{"compound": "rhombohedral NiSnSb2", "space_group": "R3m", "method": "TPSS", "average DOS within approximately ±0.4 eV of the Fermi level [states/eV per atom]": 0.620}
{"compound": "cubic Tl2WCl6", "space_group": "Fm-3m", "method": "r2SCAN+SOC", "remark": "doubtful", "average DOS within approximately ±0.4 eV of the Fermi level [states/eV per atom]": 0.671}
{"compound": "monoclinic Sb2AsS2", "space_group": "C2/m", "system": "neutral arsenic vacancy (VAs), 30-atom host supercell", "method": "rSCAN", "average DOS within approximately ±0.4 eV of the Fermi level [states/eV per atom]": 0.135}
{"compound": "rhombohedral Ta2Nb2C3", "space_group": "R3m", "system": "vanadium-on-tantalum substitution (3-fold site), 1 in every 8 substituted", "method": "GGA-PBE", "average DOS within approximately ±0.4 eV of the Fermi level [states/eV per atom]": 0.376}
{"compound": "trigonal Nb2WCN2", "space_group": "P3m1", "system": "sulfur-on-nitrogen substitution (SN) (next to 6 Nb), 1 in every 8 substituted", "method": "GGA-PBEsol", "average DOS within approximately ±0.4 eV of the Fermi level [states/eV per atom]": 0.148}
{"compound": "trigonal Ge3Si3C2", "space_group": "P3m1", "system": "antimony-on-germanium substitution (SbGe) (next to 1 Ge and 3 Si), 1 in every 12 substituted", "method": "vdW-DF-cx", "average DOS within approximately ±0.4 eV of the Fermi level [states/eV per atom]": 0.184}
{"compound": "beta-TiCl3", "method": "DFT-LDA", "remark": "doubtful", "average DOS within approximately ±0.4 eV of the Fermi level [states/eV per atom]": 0.463}
{"compound": "orthorhombic SnSi3C2Ge2", "space_group": "Pmm2", "system": "(001) biaxial strain ε_∥ = +3%, ordered-cell indexing", "method": "DFT-LDA", "average DOS within approximately ±0.4 eV of the Fermi level [states/eV per atom]": 0.234}
{"compound": "hexagonal LiMg7", "space_group": "P-6m2", "system": "neutral magnesium vacancy (VMg) (site 2 of 3), (0001)-oriented, in-plane biaxial strain of +0.5%, supercell size 48 atoms", "method": "TPSS", "average DOS within approximately ±0.4 eV of the Fermi level [states/eV per atom]": 0.407}
{"compound": "WMo2ReS8", "space_group": "Pmm2", "method": "DFT-LDA", "remark": "doubtful: the cell's symmetry or starting geometry may have kept it from a lower structure", "average DOS within approximately ±0.4 eV of the Fermi level [states/eV per atom]": 0.236}
{"compound": "orthorhombic W3Mo5", "space_group": "Pmmm", "system": "neutral molybdenum vacancy (VMo) (site 1 of 4), 32-atom host supercell", "method": "GGA-PBEsol", "average DOS within approximately ±0.4 eV of the Fermi level [states/eV per atom]": 0.594}
{"compound": "hexagonal Ti4InAlN2", "space_group": "P-6m2", "system": "neutral titanium vacancy (VTi) (site 1 of 2), 32-atom host supercell", "method": "GGA-PBE", "average DOS within approximately ±0.4 eV of the Fermi level [states/eV per atom]": 0.471}
{"compound": "monoclinic SnGeSi5C5", "space_group": "Cm", "method": "DFT-LDA", "average DOS within approximately ±0.4 eV of the Fermi level [states/eV per atom]": 0.148}
{"compound": "α-Ge", "method": "MS2", "average DOS within approximately ±0.4 eV of the Fermi level [states/eV per atom]": 0.017}
{"compound": "rhombohedral Al2NP", "space_group": "R-3m", "system": "silicon-on-nitrogen substitution (SiN), 1 in every 7 substituted", "method": "PBE+D3", "average DOS within approximately ±0.4 eV of the Fermi level [states/eV per atom]": 0.183}
{"compound": "SbNbSe4", "system": "isolated sheet, with +3% equibiaxial strain applied in the sheet plane", "method": "GGA-PBE", "average DOS within approximately ±0.4 eV of the Fermi level [states/eV per atom]": 0.283}
{"compound": "orthorhombic WRuO4", "space_group": "Cmmm", "system": "nitrogen-on-oxygen substitution (NO) (next to 2 Ru and 1 W), biaxial ε_∥ = -2% on (010) ≡ {110}_tet, 12.5% N", "method": "GGA-PBE", "remark": "doubtful: the average over energy may be far from the value at the Fermi level itself, and can even change the other way", "average DOS within approximately ±0.4 eV of the Fermi level [states/eV per atom]": 0.477}
{"compound": "HfW5N6", "space_group": "P-31m", "system": "neutral W vacancy (site 1 of 3), 36-atom cell", "method": "GGA-PBE", "average DOS within approximately ±0.4 eV of the Fermi level [states/eV per atom]": 0.339}
{"compound": "monoclinic Ni8Ge5Si3", "space_group": "Pm", "method": "DFT-LDA", "average DOS within approximately ±0.4 eV of the Fermi level [states/eV per atom]": 0.317}
{"compound": "hexagonal RbAg4In6", "space_group": "P-6m2", "system": "mercury-on-silver substitution (HgAg) (9-fold site), 12.5% Hg substitution", "method": "GGA-PBEsol", "average DOS within approximately ±0.4 eV of the Fermi level [states/eV per atom]": 0.338}
{"compound": "TaWS4", "space_group": "P-6m2", "method": "rev-vdW-DF2", "average DOS within approximately ±0.4 eV of the Fermi level [states/eV per atom]": 0.333}
{"compound": "PtCu2", "space_group": "P-3m1", "method": "GGA-PBE", "remark": "doubtful: the average over energy may be far from the value at the Fermi level itself, and can even change the other way", "average DOS within approximately ±0.4 eV of the Fermi level [states/eV per atom]": 0.385}
{"compound": "rhombohedral MgNSe3", "space_group": "R-3", "system": "oxygen-on-nitrogen substitution (ON), 12.5% O substitution", "method": "PBE+D3(BJ)", "average DOS within approximately ±0.4 eV of the Fermi level [states/eV per atom]": 0.187}
{"compound": "NbWSe4", "space_group": "P-3m1", "system": "Bi substituting for Nb, 16.7% Bi", "method": "rev-vdW-DF2", "average DOS within approximately ±0.4 eV of the Fermi level [states/eV per atom]": 0.363}
{"compound": "orthorhombic Co3NiSi8", "space_group": "Cmmm", "system": "germanium-on-silicon substitution (GeSi) (next to 2 Co and 2 Ni), 12.5% Ge substitution", "method": "GGA-PBEsol", "average DOS within approximately ±0.4 eV of the Fermi level [states/eV per atom]": 0.281}
{"compound": "Hf2Zr2C3N", "space_group": "R-3m", "system": "Mo substituting for Hf, 1 in 8", "method": "r²SCAN", "average DOS within approximately ±0.4 eV of the Fermi level [states/eV per atom]": 0.228}
{"compound": "rhombohedral SnSi3", "space_group": "R-3m", "system": "neutral silicon vacancy (VSi) (next to 3 Si and 1 Sn), 32-atom host supercell", "method": "r²SCAN", "remark": "doubtful: a label or description may not fit the structure that was computed", "average DOS within approximately ±0.4 eV of the Fermi level [states/eV per atom]": 0.143}
{"compound": "rhombohedral TiNbRu4Al2", "space_group": "R-3m", "system": "neutral aluminum vacancy (VAl), 32-atom host supercell", "method": "GGA-PBE", "remark": "doubtful", "average DOS within approximately ±0.4 eV of the Fermi level [states/eV per atom]": 0.660}
{"compound": "orthorhombic Ag2PbGeS4", "space_group": "Aem2", "method": "DFT-LDA", "average DOS within approximately ±0.4 eV of the Fermi level [states/eV per atom]": 0.125}
{"compound": "monoclinic W2MoSi6", "space_group": "C2/m", "method": "LAK", "average DOS within approximately ±0.4 eV of the Fermi level [states/eV per atom]": 0.089}
{"compound": "monoclinic Sb4P3Cl3", "space_group": "Pm", "method": "r²SCAN", "average DOS within approximately ±0.4 eV of the Fermi level [states/eV per atom]": 0.117}
{"compound": "monoclinic AuGa8Sb", "space_group": "C2", "method": "r²SCAN", "average DOS within approximately ±0.4 eV of the Fermi level [states/eV per atom]": 0.375}